## VRuAs (P-62m)
r2SCAN meta-GGA results
largest atomic moment: 1.95 μB
magnetisation: 0.00 T
size of the spin polarisation at Fermi level: 0.00 %
lead of parallel spins over the best other order: -53 meV per magnetic atom

## Ca5GeP2 (I4/mcm)
r2SCAN meta-GGA results
volume: 26.1 Å³ per atom

## Sn2OS3 (I41/acd)
r2SCAN+rVV10 results
density: 3.61 g/cm³
energy above competing phases: 238 meV/atom
cohesive energy: 3.81 eV/atom

## ScPd$_{2}$Pb intermetallic (Fm$\bar{3}$m, cubic)
r2SCAN meta-GGA results
bulk modulus: 122 GPa